Computed values

transition-state theory on optB88-vdW//r2SCAN+rVV10 gives the reaction NiCp2 → Ni(C5H5)* + C5H5* (NiCp2 = bis(cyclopentadienyl)nickel) on TiN(100) (clean surface) (10 Pa gas pressure, 1.16 nm² cell) (remark: r2SCAN+rVV10 missed its lab check on sticking probabilities; from a constrained structure, not a true saddle; the adsorbed molecule has a nearly broken bond; with estimated vibrations) a Arrhenius activation energy of the reaction from the adsorbed state (250 °C) of 0.49 eV and a log10 of the rate constant of the reaction from the adsorbed state in s⁻¹ (250 °C) of 8.4.